- Pca2_1 Hf0.5Zr0.5O2(001) ferroelectric capacitor with RuAl(110) top and bottom electrodes in short circuit, 8 cation planes thick, ordered alloy, CsCl-type RuAl strained to fit the film, abrupt single-domain model, polarization counted from cubic fluorite, with 1 O added for each outermost cation at its top interface, polarized away from the top interface, at the interface that the polarization points toward: r²SCAN+rVV10 (remark: not checked against measurements; an electrode reconstructed; the film reconstructed here) areal density of contacts from the film's O to the electrode's Al 5.0 per nm², shortest length of contacts from the film's O to the electrode's Al 1.82 Å, mean length of contacts from the film's O to the electrode's Al 1.92 Å, areal density of contacts from the film's O to the electrode's Ru 6.3 per nm², shortest length of contacts from the film's O to the electrode's Ru 2.17 Å, mean length of contacts from the film's O to the electrode's Ru 2.29 Å